First-principles data

substrate-free ZrO<sub>2</sub> film with a thickness of 5 cation layers, cut parallel to the (111) plane of the polar Pca21 crystal, polar axis c, with 4 × (O replaced by 2 F) on each face per 46 Å² cell
functional: r²SCAN on r²SCAN+rVV10 geometries
remark: not checked against measurements
bulk energy of the parent phase with respect to monoclinic P21/c bulk: 50.0 meV per cation
vacuum level offset ΔE<sub>vac</sub> (positive polar face minus negative polar face): -0.69 eV

substrate-free Hf<sub>0.5</sub>Zr<sub>0.5</sub>O<sub>2</sub> film with a thickness of 8 cation layers, cut parallel to the (101) plane of the polar Pca21 crystal, polar axis c, Hf and Zr in alternate planes, 1×2 cell, with 1 × (OH⁻ added on the positive face and H⁺ added on the negative face) per 74 Å² cell
functional: one-shot HSE06 on r²SCAN+rVV10 orbitals and geometries
remark: not checked against measurements
bulk energy of the parent phase with respect to monoclinic P21/c bulk: 66.1 meV per cation

slab model of the tetragonal HfO<sub>2</sub> (101) surface (P42/nmc, free-standing, 2 cation layers), indexed on a 3.6 × 3.6 × 5.2 Å cell, in-plane lattice relaxed, with areas as cut, bare
functional: LDA on r²SCAN+rVV10 geometries
remark: not checked against measurements
bulk energy of the parent phase with respect to monoclinic P21/c bulk: 114.6 meV per cation